Formula; Space group; Case; Method; Result
CaGaSi; P-6m2; -; DFT (r2SCAN); "solar absorptance of a flat surface 54 %; LSPR quality factor −ε′/ε″ (λ = 555 nm) 0.00; 555 nm reflectivity 27 %; visible light transmission (VLT) at 10 nm film thickness 43 %; difference in %R between polarizations (λ = 555 nm) 5 points"
Li2PtSi; P6_3/mmc; -; DFT (r2SCAN); "solar absorptance of a flat surface 34 %; LSPR quality factor −ε′/ε″ (λ = 633 nm) 1.32; 633 nm reflectivity 56 %; visible light transmission (VLT) at 10 nm film thickness 49 %; difference in %R between polarizations (λ = 633 nm) 70 points; principal plasma energy ratio ħω_p,mid/ħω_p,max 1"
ScPt2In; Fm-3m; -; DFT (r2SCAN); "solar absorptance of a flat surface 32 %; LSPR quality factor −ε′/ε″ (λ = 633 nm) 1.66; 633 nm reflectivity 73 %; visible light transmission (VLT) at 10 nm film thickness 58 %; difference in %R between polarizations (λ = 633 nm) 0 points; principal plasma energy ratio ħω_p,mid/ħω_p,max 1"
Sc6Rh4Sn; P-6m2; -; DFT (r2SCAN); "solar absorptance of a flat surface 48 %; LSPR quality factor −ε′/ε″ (λ = 633 nm) 0.00; 633 nm reflectivity 46 %; visible light transmission (VLT) at 10 nm film thickness 27 %; difference in %R between polarizations (λ = 633 nm) 4 points; average interband ε_2 from 800 to 2500 nm 32.8"
SnSbTe; P3m1; wavelength: 300, thickness: 10; DFT (PBEsol); "solar absorptance of a flat surface 25 %; visible light transmission (VLT) at 10 nm film thickness 12 %; hyperbolic window width ΔE 0.00 eV; difference in %R between polarizations (λ = 300 nm) 1 points"
NiAs-type TiSb; -; -; DFT (r2SCAN); "solar absorptance of a flat surface 52 %; LSPR quality factor −ε′/ε″ (λ = 800 nm) 0.00; 800 nm reflectivity 45 %; visible light transmission (VLT) at 10 nm film thickness 24 %"
ThCr2Si2-type SrPd2Sb2; I4/mmm; -; DFT (r2SCAN); "solar absorptance of a flat surface 48 %; LSPR quality factor −ε′/ε″ (λ = 633 nm) 0.03; 633 nm reflectivity 46 %; visible light transmission (VLT) at 10 nm film thickness 41 %"
orthorhombic PtSi; -; -; DFT (r2SCAN); "solar absorptance of a flat surface 52 %; LSPR quality factor −ε′/ε″ (λ = 633 nm) 0.00; 633 nm reflectivity 40 %; visible light transmission (VLT) at 10 nm film thickness 32 %; difference in %R between polarizations (λ = 633 nm) 5 points; average interband ε_2 from 800 to 2500 nm 12.8"